Simulation summary

1. amorphous InGaZnO4 of low density (4.75 g/cm³), O atom (bonded to 2 In and 1 Ga; 2.71 Å from the defect) at an O vacancy holding two H (charge +2; as one H on metal and a hydroxyl; the missing O was bonded to 2 In and 1 Ga; nearest metals Ga at 1.7 Å, In at 2.0 Å, In at 2.4 Å, Ga at 3.3 Å and Zn at 3.8 Å): r²SCAN (remark: such values missed their lab check; a learned potential made the glass) quadrupole coupling C_Q of ¹⁷O 5.27 MHz, field-gradient asymmetry η 0.43